DFT results

ordered SnWS<sub>3.5</sub>Se<sub>0.5</sub> (space group Pm)
functional: PBE+D3(BJ)
average volume per atom: 20.4 A^3/atom